{"formula": "cubic perovskite calcium hafnate", "sg": "Pm3̄m", "xc": "HSE", "theoretical smallest direct gap [eV]": 5.720}